First-principles data

Within HSE06 on r²SCAN+rVV10 geometries, a 5-layer stack of MoS2 in AbA BcB CbC AcA CaC stacking (sites lettered from the bottom, anions in capitals) (remark: not checked against measurements) is found to have an absolute Γ-point VBM position (referenced to the vacuum above) of -5.726 eV, a share of the VBM partial charge density in layer 1 from the bottom of 6 %, a share of the VBM partial charge density in layer 2 from the bottom of 30 %, a share of the VBM partial charge density in layer 3 from the bottom of 40 %, a share of the VBM partial charge density in layer 4 from the bottom of 20 % and a share of the VBM partial charge density in layer 5 from the bottom of 3 %. A Ga atom (neighbours O at 1.80, 1.86 and 1.87 Å; H at 1.60 Å; nearest metal In at 2.95 Å; 1.6 Å from the defect) at interstitial H (charge -1; as H on metal; nearest metals Ga at 1.6 Å, Zn at 1.8 Å, Zn at 2.9 Å, Zn at 3.2 Å and Zn at 3.3 Å) in non-crystalline InGaZnO4 was studied in HSE06 ΔSCF on r²SCAN geometries (remark: not checked against measurements; a learned potential made the glass; the structure isn't a minimum in HSE06; usually not the lowest form at this charge; without the cell's charged background, about 0.2 eV higher per unit of positive charge), where its Ga 2p core-level binding energy shift relative to the Ga average in the defect-free film equals -0.03 eV. CaZn2Al2 (space group #139) (geometry optimized at the r²SCAN level) was studied in LAK, where its ⟨vF⟩ equals 9.92 ×10⁵ m/s. Within HSE06 on r²SCAN geometries, the Ia-3 phase of In2O3 with lanthanum incorporated at 3.12% of its indium sites (9.5×10²⁰ dopants per cm³) (periodically repeated neutral dopants, site with 6 O neighbors and point symmetry 2, r2SCAN lattice constants of the pristine host, no SOC) (remark: not checked against measurements) is found to have a computed band gap of the pristine host of 2.587 eV.